DFT results

Formula; Symmetry; Case; Theory; Result
V2CrIr9; P4/mmm; -; SevenNet-0 (machine-learned potential); "modulus of rigidity (Hill average) 85.16 GPa; E_Hill 233.6 GPa; stiffness matrix element C11 375.4 GPa; stiffness matrix element C12 265.7 GPa; stiffness matrix element C13 268.6 GPa; stiffness matrix element C33 377.5 GPa"
monoclinic Au8Zn2Mg; #12; -; PBEsol; incompressibility 145 GPa
trigonal NpH3; #164; biaxial ε∥ = +3.6%, (0001) plane; HSE06; net magnetic moment μ 0.00 μB/atom
Rb2Ag2ZrSe4; C222; -; HSE06; volume per atom 31.1 Å3/atom